First-principles data

A neutral vacancy on the Sb sublattice in α-Mg3Sb2 (45-site supercell, μ_Sb at the Sb-rich limit) was studied in LDA (remark: doubtful: it includes the strain energy of another functional's geometry), where its defect formation enthalpy ΔHf equals 2.39 eV. Within GGA-PBEsol, NaYS2 (sodium yttrium sulfide) (No. 166) is found to have a relative permittivity εr (electronic contribution, averaged over directions) of 5.378, a directionally averaged long-wavelength refractive index of 2.319 and an optical anisotropy Δn (ne − no) of -0.309.